| Crystal | Symmetry | Case | Functional | Result |
|---|---|---|---|---|
| Hf3P2S3 | P-62m | -1.5% biaxial strain in the (0001) plane | PET-MAD-S 1.6 (machine-learned potential) | strain energy per atom 10.28 meV/atom; average in-plane normal stress (+ tensile, − compressive) -5.848 GPa |
| rutile-type ZrO2 | P42/mnm | -1% biaxial strain in the (001) plane | rigid-ion Morse (force field) | strain energy per atom 3.610 meV/atom; average in-plane normal stress (+ tensile, − compressive) -4.568 GPa |
| B1 YAs | - | ε_[001] = -2.25%, uniaxial | CHGNet 0.3.0 (machine-learned potential) | strain energy per atom 3.754 meV/atom; σ (uniaxial, tension positive) -2.399 GPa |
| tin platinum sulfide (SnPtS₄) | - | free-standing 2D crystal, under an in-plane biaxial strain of +1% | PET-OMat-S+D3(BJ) (machine-learned potential) | strain energy per atom 2.277 meV/atom; average in-plane stress σ2D (+ tensile, − compressive) 0.960 N/m |